Calculated properties

r2SCAN+rVV10 predicts that Ir2Ni (P-3m1) (uniaxially strained by -2% along [11-20]) has a calculated band gap Eg of 0.00 eV.
PBE0 gives Ag2CdGeTe3Se (Cm) a calculated band gap Eg of 1.15 eV.
Measurements on unstrained CuBiS2 (Pnma) find a band gap of 1.65 eV (approximate value). sX-LDA gives CuBiS2 (Pnma) (uniaxially strained by -0.8% along [001]) a calculated band gap Eg of 1.29 eV.
HSE06 predicts that Rb3K3Hg3Te2Se (Imm2) (at 2 GPa) has a calculated band gap Eg of 2.54 eV.
LDA predicts that BeZn3Te4 (P-4m2) (-2.4% biaxial strain in the (100) plane) has a calculated band gap Eg of 1.37 eV.
r2SCAN+SOC gives Al2B3P4Sb (R3m) a calculated band gap Eg of 0.61 eV.
mTASK predicts that Ba4P2FBr (P2/m) has a calculated band gap Eg of 2.53 eV.
HSE06 gives Ca2SnTe3 (P-3m1) a calculated band gap Eg of 1.77 eV.
vdW-DF3-opt2 predicts that TiWInC (P-6m2) has a calculated band gap Eg of 0.00 eV.
LDA predicts that AgCuAl2 (P63mc) (on the lattice of IrCuAl2) has a calculated band gap Eg of 0.00 eV.
HISS+SOC predicts that Mo4C3Si (Pmm2) has a calculated band gap Eg of 0.00 eV.
HISS+SOC gives Pb3S2Se (C2/c) (ε_biax = -0.8% in the (001) plane) a calculated band gap Eg of 0.25 eV.